First-principles data

When an O atom (bonded to 1 In, 1 Ga and 1 Zn; 2.83 Å from the defect) at an O vacancy holding one H (charge +1; as H on metal; the missing O was bonded to 2 Ga and 1 Zn; nearest metals Ga at 1.7 Å, Ga at 1.8 Å, Zn at 3.4 Å, Ga at 3.9 Å and In at 3.9 Å) in amorphous InGaZnO4 of low density (5.24 g/cm³) is calculated with r2SCAN meta-GGA (remark: not checked against measurements; a learned potential made the glass; without the cell's charged background, about 0.2 eV higher per unit of positive charge; with the core hole its sign may differ), the initial-state O 1s binding energy relative to the average for oxygen in the defect-free film is 0.05 eV and the initial-state O 1s core-level shift (CLS) from the same atom's binding energy in the pristine structure is 0.25 eV.